First-principles data

r2SCAN predicts that AlNi2Y2 (Cmmm, #65) has a field gradient Vzz (Y) of -2.39 ×10²¹ V/m², a field gradient's asymmetry (Y) of 0.52, a field gradient Vzz (Ni) of 4.99 ×10²¹ V/m², a field gradient's asymmetry (Ni) of 0.92, a quadrupole coupling size (Ni) of 19.5 MHz and a highest NQR line (Ni) of 11.1 MHz.